Calculated properties

When an O atom (bonded to 2 Ga and 1 Zn; 3.91 Å from the defect) at interstitial H (charge -1; as H on metal; nearest metals Zn at 1.7 Å, Ga at 1.7 Å, Zn at 2.8 Å, Ga at 3.1 Å and Ga at 3.1 Å) in amorphous Ga-Zn oxide (Ga:Zn = 5:1) is calculated with LAK on r2SCAN geometries (remark: such values missed their lab check; a learned potential made the glass; usually not the lowest form at this charge), the ¹⁷O C_Q is 5.35 MHz.

When the surface reaction Hf(NH3)Br3_ads → HfBr3_ads + NH3_ads at the Hf/N-terminated (100) surface of HfN is calculated with r2SCAN+rVV10//rev-vdW-DF2 (remark: this method puts whole depositions too far uphill), the reaction energy for separately adsorbed reactants and products is 0.04 eV.

When a surface O atom (bonded to H and Ta, and to Hf of the adsorbate; level with the adsorbate-free surface's top heavy atom) beside reacted Hf(NMe2)4 (turned into C8H26HfN4 (with H2 from the slab, on O)) on amorphous Ta2O5 with 4.7 OH groups/nm² (surface concentration Γ = 0.79 nm⁻²) is calculated with PBEsol ΔSCF on r2SCAN+rVV10 geometries (remark: its lab check passed, but had no case like this; one small patch, and a learned potential made the glass; the surface is metastable, as it has a lower form; other products may be lower), the E_B(O 1s) (adsorbate-free surface E_vac = 0, calibrated to one experimental line) is 536.91 eV and the ΔBE(O 1s) vs. the substrate peak is 1.57 eV.

We ran r2SCAN+rVV10 on rev-vdW-DF2 geometries on an ordered monolayer of the carboxylic acid C13H23F3O2 (R-COOH → RCOO* + ½ H2, R = 12,12,12-trifluorododecyl) on bare Pt(111) (remark: this kind of calculation missed its lab check) and found that its coverage Γ of lowest E per molecule (tested at 3.75, 4.28 and 5) is 4.28 molecules/nm².

We ran r2SCAN on HSE06 geometries on substitutional N on the O site neighboring substitutional Sc on the Zr site in monoclinic zirconium dioxide (charge +1, spin 1/2, on the O site with 3 Zr at a mean 2.09 Å, about C1 symmetry, nucleus: Zr with 7 O at 2.04 to 2.29 Å, 3.11 Å from the atom with the most spin) (remark: the isotropic part is numerically unsure by about 3 MHz; the isotropic part lacks core polarization; in a test radical the isotropic part was over 25% off the all-electron value) and found that its a_iso(⁹¹Zr) is -17.9 MHz.

We ran transition-state theory on RPBE with PBEsol's prefactor on a single Mn adatom at an A step (with a square microfacet) of Ru(0001) (remark: the same calculation in r2SCAN+rVV10 missed its lab check on barriers) and found that its hop frequency per pathway on the terrace at 25 °C is 1.1e+10 s⁻¹, its hop frequency per pathway on the terrace at 100 °C is 3.3e+10 s⁻¹ and its hop frequency per pathway on the terrace at 250 °C is 1.1e+11 s⁻¹.

We ran RPBE on r2SCAN geometries on substitutional Ni on the C site in molybdenum monocarbide in P-6m2 (remark: not checked against measurements) and found that its heat of solution of nickel (references: bulk Ni, diamond-phase carbon) is 4.60 eV.

When Be diffusion via vacancies in niobium diboride in P6/mmm (on the Nb sublattice, in a pair with one Nb vacancy) is calculated with DFT-r2SCAN (remark: this method missed its lab check; the ideal crystal is unstable in this method), the E_a for diffusion at constant c_v is 4.76 eV.